compound; system; method; remark; atomic s spin population ρs in the PAW sphere [electrons]; on-site p spin magnetisation within the PAW radius [electrons]; d-projected spin population within the atomic PAW sphere [electrons]
melt-quenched amorphous InGaZnO4 (quench rate 270 K/ps); "In atom (neighbours O at 2.11, 2.18, 2.20, 2.21, 2.33 and 2.49 Å; nearest metal Ga at 3.11 Å; 4.25 Å from the defect) at an O vacancy holding one H (charge 0; as H on metal; the missing O was bonded to 2 In and 1 Ga; nearest metals Ga at 1.9 Å, In at 2.3 Å, Zn at 2.7 Å, In at 2.7 Å and In at 3.6 Å)"; LAK on r2SCAN geometries; "a learned potential made the glass; it may ionize in a larger cell; this form is never the stable one in HSE06"; 0.007; 0.002; 0.000